Mo5Si3-on-Mo5Si3(110) thermal ALD (Si-terminated starting surface, MoO2Br2 pulse then Si3H8 pulse), doses: 10 Pa for 2 s then 100 Pa for 10 s, with 5 s purges by a mean-field microkinetic model on rev-vdW-DF2 (worse than guessing on published processes) (remark: this model missed its lab check; some by-products' volatility is assumed; saturation is unsure, as dense layers rebuild the surface; no growth of Mo5Si3, with solid SiO2 favoured; that may be false, as this functional puts deposition too far uphill) -> net Mo growth per cycle (400 °C) 0.00 atoms/nm², net Si growth per cycle (400 °C) 0.00 atoms/nm²
wurtzite GaN in P63mc, O on N's site next to a vacancy of Ga, net spin 1 μB at charge +1 and 2 μB at charge 0 by HISS (remark: the spin is unsure; may be a broken-symmetry spin state; such values missed their lab check) -> emission width at 0 K (electron capture at charge +1) 0.41 eV, emission width at 0 K (hole capture at charge 0) 0.44 eV
single Nb_Ir defect on a site 4.6 Å under the stepped (211) surface of Ir by BEEF-vdW on rescaled rev-vdW-DF2 geometries (remark: the same calculation in rev-vdW-DF2 missed its lab check on pure metals) -> substitution energy (Nb taken from solid Nb, Ir returned to solid Ir) -1.81 eV
bilayer of BiTeI (I-Bi-Te from the bottom) on BiTeI (Te-Bi-I from the bottom) in AbC AbC stacking, sites lettered from the bottom, anions in capitals by r2SCAN+rVV10 (remark: not checked against measurements) -> interlayer spacing between the facing atomic planes 3.354 Å, interlayer shear mode of rigid layers 10.4 cm-1, interlayer breathing mode of rigid layers 20.7 cm-1
V_O near the interface of HfO2/SiO2 on Si0.75Ge0.25(001) pseudomorphically strained to Si, 2.6 Å into the amorphous SiO2 from interface 1, the upper (001) face of Si0.75Ge0.25 against SiO2, total charge 0, reaction: among the atoms of Si-Si + a free H atom, a step that breaks Si-H and forms Si-Si and Si-H by RPBE (remark: one path at one site in one model; the start was held apart, and is no minimum; not checked against measurements) -> reaction energy (final less initial state) -2.05 eV
bond-breaking step that turns adsorbed CH3CH(CH2)NCCH3 into adsorbed CH3C(CH2)NCCH3 plus hydrogen adatom on Co/Si-terminated CoSi2(110) by harmonic transition-state theory on RPBE//rev-vdW-DF2 -> log10 of the forward rate constant in s⁻¹ (200 °C) 1.9, log10 of the forward rate constant in s⁻¹ (300 °C) 3.8, log10 of the forward rate constant in s⁻¹ (400 °C) 5.1
α-cristobalite SiO2(101) with 4.9 single silanols per nm², band of the Si-O stretch of OH bonded to Hf and Si (one mode per cell) at the reacting site after the step Hf-O-H* + TiCl4 → Hf-O-TiCl3* + HCl (earlier: HfCl4 binds at O-H and loses Cl as HCl, then H2O replaces the grafted group's Cl with OH, releasing HCl (three times)), 1.6 nm² cell by PBEsol (remark: not checked against measurements; the product may have lower forms; less sure, as it couples to atoms that were held; rough, from few k-points) -> infrared intensity (per cell, summed over both in-plane directions) 190 km/mol
melt-quenched amorphous InGaZnO4 (quench rate 3 K/ps), Zn atom (bonded to 4 O; 2.48 Å from the defect) at an O vacancy holding two H (charge +2; as one H on metal and a hydroxyl; the missing O was bonded to 2 In and 2 Zn; nearest metals In at 2.1 Å, In at 2.1 Å, Zn at 2.2 Å, Zn at 2.5 Å and Ga at 3.4 Å) by r2SCAN (remark: such values missed their lab check; a learned potential made the glass) -> quadrupole coupling C_Q of ⁶⁷Zn 13.1 MHz, field-gradient asymmetry η 0.83
ferroelectric lithium tantalate, substitutional nickel impurity at the tantalum site by r2SCAN -> local moment on the Ni atom (charge +2, in its PAW sphere) -0.04 μB, local moment on the Ni atom (charge -2, in its PAW sphere) 0.91 μB, local moment on the Ni atom (charge -3, in its PAW sphere) 1.66 μB
bare RuAl(110), ordered monolayer of the alkyne C20H38 (R-C≡CH → RCC* + ½ H2, R = octadecyl) by optB88-vdW on rev-vdW-DF2 geometries (remark: this kind of calculation missed its lab check; r2SCAN+rVV10's magnetism here may be an artefact) -> packing density with the lowest energy per molecule (out of 3.19, 3.99 and 5.32) 3.99 molecules/nm²
amorphous HfO2 surface with 6.7 nm⁻² OH, modified by OH→Cl replacement at 1.7 nm⁻², recoil ejection of Cl from the surface, kick along the outward normal to the Cl atom, which has 2 Cl-Hf bonds to the surface and lies 2.32 Å below the highest atom, 1.19 nm² cell at 0 K, one trajectory after a recoil of 6.859 eV by r2SCAN molecular dynamics (remark: a learned potential made the glass) -> gain in potential energy (at 71.74 fs) 3.84 eV
intermediate for Zr-O bond breaking in ZrO2 wet etching by aqueous F⁻ (cluster model Zr(OH)3-OZr(OH)3), 3 further explicit waters, etchant at 1 mol/L, a path on which the metal first binds the new group; at this point: with the bond whole and a new group other than water on the metal by ωB97M-V/SMD//B3LYP-D4 -> Zr-F Wiberg bond order (new bond) 0.59
gas-phase ligand exchange Pt(CH3)2(1,5-cyclooctadiene) + GeH4 → PtH(CH3)(1,5-cyclooctadiene) + GeH3CH3, cod: 1,5-cyclooctadiene by ωB97X-D3(BJ) -> Pt-C distance (reacting bond in the first reactant) 2.06 Å, Pt-C Mayer bond order (reacting bond in the first reactant) 0.93, Hirshfeld charge on the Pt in the first reactant 0.36 e, Ge-H distance (reacting bond in the second reactant) 1.53 Å, Ge-H Mayer bond order (reacting bond in the second reactant) 0.96, Hirshfeld charge on the Ge in the second reactant 0.24 e
copper (Cu) in Fm-3m, cubic, atomic iodine adsorbed on the (111) surface, unreconstructed, with the B step (close-packed, with a triangular microfacet), on the vicinal (332) surface with terraces 11.7 Å wide, one I per 7.6 Å of step, with I at the step, bonded to 2 Cu of the step's edge, 2 Cu of the terrace and 1 Cu of the step's foot by r2SCAN+rVV10 on rescaled PBEsol geometries (remark: not checked against measurements) -> energy relative to its best terrace site -0.04 eV
hydroxylated α-Al2O3(0001), with 15.3 bridging OH per nm², band of the O-H stretch of hydrogen-bonded OH bonded to two Al (one mode per cell) at the reacting site after the step O-H* + Ru(EtCp)2 → O-Ru(EtCp)* + EtCpH, 1.4 nm² cell by rev-vdW-DF2 (remark: such values missed their lab check in r2SCAN+rVV10; the product may have lower forms) -> harmonic wavenumber 3603 cm-1
TeO2 glass, reaction Te-O + NH3 → Te-NH2 + H-O of one molecule with one Te-O bond, at one 1.84 Å bond picked for a low transition state, with the attacked Te bonded to 4 O, and the leaving O to 1 Te by transition-state theory on r2SCAN+rVV10 (remark: not checked against measurements; a learned potential made the glass; may be several orders of magnitude too high; the attacked bond doesn't fully break; no tunnelling or back reaction) -> log10 of the rate constant in s⁻¹ (once the molecule is beside the bond, 25 °C) 1.1, log10 of the rate per bond in s⁻¹ (in equilibrium with the gas at 1 bar, 25 °C) -11.5
the reaction Ru(C2H5)Cp(CO)2* → Ru(C2H5)(CO)2* + (Cp)* on Ru(0001) precovered with 3.8 NH per nm², 1.59 nm² cell by rev-vdW-DF2 (remark: this method missed its lab check on clean surfaces' barriers; DFT didn't follow the whole path; the clean surface's value is doubtful; it binds differently on the clean surface) -> energy of the transition state less that on the clean surface, both relative to the gas 0.51 eV
C2H5* on Cl-precovered Rh(111), 6.0 Cl nm⁻², 1.01 nm² cell by rev-vdW-DF2 (remark: this method missed its lab check on clean surfaces) -> formation energy (against CH4(g) and H2(g)) 1.13 eV, change in adsorption energy from the clean surface (positive if weaker) 0.18 eV
amorphous indium gallium zinc oxide with an atomic ratio of In:Ga:Zn = 1:4:1, Ga atom (bonded to 4 O at 1.82 to 1.88 Å) (the highest in coupling of 3 such), defect-free, quenched sample 4 by HSE06 on r2SCAN geometries (remark: such values missed their lab check; a learned potential made the glass) -> quadrupole coupling C_Q of ⁷¹Ga 18.5 MHz
C on Ga's site with added H near the interface of Al2O3 on GaN(0001), 3.3 Å into the GaN from interface 1, the Ga face, (0001), of GaN against Al2O3 by r2SCAN (remark: one site in one model; a metastable level in HSE06; the passivant doesn't stay bonded at the defect; includes a wider rearrangement of the stack; involves a charge at which the stack's own anions bond to each other; the same calculation in HSE06 missed its lab check) -> transition level above valence band of GaN (+4/+3) 1.06 eV
Os monomer on bare AlN(10-10) by rev-vdW-DF2 (remark: the same calculation in r2SCAN+rVV10 missed its lab check on metal adatoms; a lower site may have been missed; functionals disagree on its spin) -> adsorption energy from the free atom (negative if bound) -3.501 eV
HZO (HfZrO4) in Pc, monoclinic, substitutional yttrium impurity at the zirconium site next to a substitutional scandium impurity at the hafnium site, polar orthorhombic phase, Hf and Zr in alternate (001) planes, charge -1, spin 1/2, about C1 symmetry, nucleus: Hf with 7 O at 2.03 to 2.26 Å, 4.55 Å from the atom with the most spin by PBEsol on HSE06 geometries (remark: this charge is never the stable one; the isotropic part lacks core polarization) -> isotropic ¹⁷⁷Hf hyperfine coupling a 2.64 MHz, axial ¹⁷⁷Hf hyperfine coupling b (A∥ = a + 2b) 1.84 MHz
dissociation of adsorbed MoO2Br2 into adsorbed MoOBr2 and O on CO-precovered Mo(321) (7.2 CO per nm²), 1.11 nm² cell by harmonic transition-state theory on RPBE//rev-vdW-DF2 (remark: the layer rearranges into a higher form than its reference, and a lower one may exist; may be too fast, as any rise to the separated fragments isn't counted) -> log10 of the reaction probability per collision from the gas (300 °C, if the layer doesn't block it) 0.0
S-doped monoclinic ZrO2 (P21/c) with S on 1.56% of anion sites, stress-free, Zr32O63S cell by LDA (remark: not checked against measurements) -> energy relative to the polar Pca21 phase -42.8 meV per formula unit